Calculations on ordered Hf0.5Zr0.5Ta2 (space group F-43m, #216) with DFT (r2SCAN) yield a near-Fermi-level density of states (DOS, window half-width ≈ 0.4 eV) of 1.869 states/eV per atom.